| formula | space group | functional | result |
|---|---|---|---|
| magnesium chromium sulfide (Mg₅CrS₆) | No. 12 | r²SCAN | mean Bader charge on magnesium atoms 1.71 e; mean Bader charge on chromium atoms 1.26 e; mean Bader charge on sulfur atoms -1.63 e |
| Ba-Al compound BaAl₂ | No. 74 | r²SCAN | interband ε2 averaged over 800–2500 nm 25 |